elemental silicon [No. 227], substitutional Sb on the Si site at the interstitial-type Frank partial dislocation, Burgers vector 1/3⟨111⟩, line along ⟨110⟩, fault plane (111), core structure: 5/7 ring, with every atom fourfold, one defect per 15.4 Å of line by HSE06 on r²SCAN geometries (remark: not checked against measurements) -> most stable charge state (at the core, Fermi level at mid-gap) 1 e, most stable charge state (in the bulk, Fermi level at mid-gap) 1 e